LAK + Landauer transport gives the H-decorated Σ9 (114)[1-10] symmetric tilt grain boundary in bcc W (solute in interstitial positions, 4.69 per nm² of boundary area) (remark: the same calculation in r2SCAN missed its lab check on pure metals' clean boundaries; the functionals differ widely on the added resistance; may not be converged) a specific resistance added to the clean boundary's of 0.030 fΩ m², a specific resistance of 1.57 fΩ m², a mean electron reflection probability of 54.6 % and a Landauer conductance per area of 0.3474 ×10¹⁵ S/m².